DFT results

ordered NbTaAl$_{0.5}$Ga$_{0.5}$ in P-6m2 (1 + 1 superlattice) was studied in WC, where its electronic DOS in a window of about ±0.4 eV centered on the Fermi energy equals 0.741 states/eV per atom.
Mn$_{10}$FeCo in Cmmm (1 + 1 superlattice) was studied in PBEsol (remark: doubtful), where its electronic DOS in a window of about ±0.4 eV centered on the Fermi energy equals 1.147 states/eV per atom, its Hill shear modulus equals 131.1 GPa, its isotropic Young's modulus in the Voigt–Reuss–Hill (VRH) scheme equals 324.4 GPa, its maximum local spin moment equals 1.687 μB, its ν$_{H}$ equals 0.238 and its polycrystalline longitudinal elastic wave velocity v$_{l}$ equals 6.618 km s⁻¹.
Within PBEsol, NaPoS$_{2}$ in I4$_{1}$/amd is found to have an electronic DOS in a window of about ±0.4 eV centered on the Fermi energy of 0.217 states/eV per atom.
La2FeRuAl6 in P4/mmm (1 + 1 superlattice) was studied in AM05, where its electronic DOS in a window of about ±0.4 eV centered on the Fermi energy equals 0.361 states/eV per atom.
Within SCAN+rVV10, MoTeSeF in P2/m (1 + 1 superlattice) (remark: doubtful: the cells may differ in a second way, such as a distortion that only some of them made, so their differences needn't come from the stated change) is found to have an electronic DOS in a window of about ±0.4 eV centered on the Fermi energy of 0.400 states/eV per atom.
Within r2SCAN+rVV10+SOC, ordered Mo$_{0.25}$W$_{0.75}$ in Immm is found to have an electronic DOS in a window of about ±0.4 eV centered on the Fermi energy of 0.446 states/eV per atom.
Within AM05, rutile vanadium dioxide in P4$_{2}$/mnm is found to have an electronic DOS in a window of about ±0.4 eV centered on the Fermi energy of 0.567 states/eV per atom, a spin polarization near the Fermi level of 72.12 % and a maximum local spin moment of 0.993 μB.
Within PBEsol, C49 titanium disilicide in Cmcm is found to have an electronic DOS in a window of about ±0.4 eV centered on the Fermi energy of 0.283 states/eV per atom.
Within LDA, RhIn$_{2}$ in P4/mmm is found to have an electronic DOS in a window of about ±0.4 eV centered on the Fermi energy of 0.509 states/eV per atom.
ordered Ta$_{1.5}$Nb$_{1.5}$Pt in R-3 (2 + 2 superlattice) was studied in PBEsol, where its electronic DOS in a window of about ±0.4 eV centered on the Fermi energy equals 1.031 states/eV per atom.
Mn$_{3}$Fe$_{3}$Ge$_{2}$ in Pmmn (2 + 2 superlattice) was studied in r2SCAN, where its electronic DOS in a window of about ±0.4 eV centered on the Fermi energy equals 0.808 states/eV per atom, its spin polarization near the Fermi level equals -13.91 % and its maximum local spin moment equals 2.727 μB.
Y3ZrIr2Rh2 in P4/mmm (4 + 4 superlattice) was studied in MS0 (remark: doubtful: differences from other cells or methods may come from unequal k-meshes, smearings or other settings), where its electronic DOS in a window of about ±0.4 eV centered on the Fermi energy equals 0.439 states/eV per atom.
Within LDA, Mo2RuPtSi2 in Pmc21 (1 + 1 superlattice) is found to have an electronic DOS in a window of about ±0.4 eV centered on the Fermi energy of 0.744 states/eV per atom.
LuCuSi in P6$_{3}$/mmc was studied in r2SCAN, where its electronic DOS in a window of about ±0.4 eV centered on the Fermi energy equals 0.344 states/eV per atom.
Within AM05, TaCo$_{2}$ in Fd-3m is found to have an electronic DOS in a window of about ±0.4 eV centered on the Fermi energy of 1.416 states/eV per atom.
ordered BaAg$_{2}$ZnSi$_{0.5}$Ge$_{0.5}$ in Pmn2$_{1}$ (2 + 2 superlattice) was studied in M11-L, where its electronic DOS in a window of about ±0.4 eV centered on the Fermi energy equals 0.368 states/eV per atom.